With SevenNet-l3i5 (machine-learned potential), we obtain for HgAgLiSiTe4 (Pc) a lowest ω_opt(Γ) (< 0 if imaginary) of 22.43 cm-1.

Calculations on Ir2RuSi2 (P-3m1) with PBEsol yield a lowest ω_opt(Γ) (< 0 if imaginary) of 123.4 cm-1.

With PBEsol, we obtain for AlAuZr2 (I4/mmm) a lowest ω_opt(Γ) (< 0 if imaginary) of 93.96 cm-1.

With PET-OMat-S (machine-learned potential), we obtain for Ti3Ni2Si3Ge (Cm) a lowest ω_opt(Γ) (< 0 if imaginary) of 93.56 cm-1.

Calculations on Sr4GeTeSe4 (I4/m) with PET-OMat-S (machine-learned potential) yield a lowest ω_opt(Γ) (< 0 if imaginary) of -113.4 cm-1.

With PBEsol, we obtain for LiNi3 (Pmm2) a lowest ω_opt(Γ) (< 0 if imaginary) of 129.1 cm-1.

With PBEsol, we obtain for SiO2 (I41/amd) (uniaxial strain ε = -1% along [100]) a lowest ω_opt(Γ) (< 0 if imaginary) of -40.31 cm-1, a mean electronic dielectric constant ε_∞ of 1.891 and a static refractive index n(0) averaged over directions of 1.375. Experiment gives unstrained SiO2 (amorphous, fused quartz) a refractive index of 1.46 (visible). Experiment gives unstrained SiO2 (phase not stated) an electronic permittivity of 2.3 (from n squared).

With HSE06, we obtain for LiZnIn2 (R-3m) a lowest ω_opt(Γ) (< 0 if imaginary) of 36.84 cm-1.